Calculated properties

Within r²SCAN, SrPt3Zn2 in P6/mmm is found to have a shear modulus of 65 GPa and a Young modulus of 167 GPa.
Within r²SCAN, ZrBi in Cmcm is found to have a shear modulus of 53 GPa and a Young modulus of 132 GPa.
Within r²SCAN, ScFe₆Sn₆ in P6/mmm is found to have a shear modulus of 65 GPa and a Young modulus of 163 GPa.
NaYSe2 in Pmmn was studied in r²SCAN, where its shear modulus equals 28 GPa and its Young modulus equals 68 GPa.
Within r²SCAN, Lu₈CoGe₃O₂₀ in P1 is found to have a shear modulus of 55 GPa and a Young modulus of 134 GPa.
Within r2SCAN+rVV10, Y₆Bi₅Te in C2/m is found to have a shear modulus of 38 GPa and a Young modulus of 95 GPa.
Within r2SCAN+rVV10, Sc₄Sb₃S in Cmmm is found to have a shear modulus of 48 GPa and a Young modulus of 120 GPa.
Within r²SCAN, Fe2Co5Al in Pbam is found to have a shear modulus of 74 GPa and a Young modulus of 195 GPa.